First-principles data

AsGa, N replacing As next to a Ga vacancy defect, charge -2, spin 1/2, about C1 symmetry
functional: PBEsol on HSE06 geometries
N↑ − N↓ summed over all As atoms: 0.81 electrons
N↑ − N↓ summed over all Ga atoms: 0.19 electrons
N↑ − N↓ summed over all N atoms: 0.00 electrons

4H-CSi, As replacing Si next to N replacing C, 4H polytype, charge +1, spin 1/2, on the hexagonal site of C and the quasi-cubic site of Si, about Cs symmetry
functional: r²SCAN on HSE06 geometries
N↑ − N↓ summed over all As atoms: 0.38 electrons
N↑ − N↓ summed over all C atoms: 0.23 electrons
N↑ − N↓ summed over all N atoms: 0.25 electrons
N↑ − N↓ summed over all Si atoms: 0.14 electrons